Simulation summary

At the r2SCAN+rVV10 level, AuSb2Xe2F12 (P-1) shows an elastic constant (C45) of -1.3 GPa, an elastic constant (C46) of 0.2 GPa and an elastic constant (C56) of 2.8 GPa.
At the r2SCAN level, Y8BSe3S4 (R-3m) shows an elastic constant (C11) of 155 GPa, an elastic constant (C12) of 46.1 GPa, an elastic constant (C13) of 58.6 GPa, an elastic constant (C33) of 145 GPa, an elastic constant (C44) of 70.9 GPa and an elastic constant (C14) of -21.3 GPa.
At the r2SCAN level, TaMnIrAl (F-43m) shows an elastic constant (C11) of 432 GPa, an elastic constant (C12) of 164 GPa and an elastic constant (C44) of 149 GPa.
According to r2SCAN, Co3NiB4 (Pm) has an elastic constant (C11) of 558 GPa, an elastic constant (C12) of 213 GPa, an elastic constant (C13) of 227 GPa, an elastic constant (C22) of 490 GPa, an elastic constant (C23) of 240 GPa and an elastic constant (C33) of 421 GPa.
At the r2SCAN+U level, Ag2CuFeO4 (P2/m) shows an elastic constant (C11) of 217 GPa, an elastic constant (C12) of 82.1 GPa, an elastic constant (C13) of 96.0 GPa, an elastic constant (C22) of 221 GPa, an elastic constant (C23) of 95.4 GPa and an elastic constant (C33) of 414 GPa.
According to r2SCAN, IrSi3P3 (P2_1) has an elastic constant (C11) of 304 GPa, an elastic constant (C12) of 41.6 GPa, an elastic constant (C13) of 77.1 GPa, an elastic constant (C22) of 326 GPa, an elastic constant (C23) of 61.2 GPa and an elastic constant (C33) of 309 GPa.
At the r2SCAN level, WMnCo (Imma) shows an elastic constant (C11) of 445 GPa, an elastic constant (C12) of 109 GPa, an elastic constant (C13) of 158 GPa, an elastic constant (C22) of 500 GPa, an elastic constant (C23) of 129 GPa and an elastic constant (C33) of 458 GPa.
At the r2SCAN level, CrB-type MnB shows an elastic constant (C44) of 216 GPa, an elastic constant (C55) of 236 GPa and an elastic constant (C66) of 191 GPa.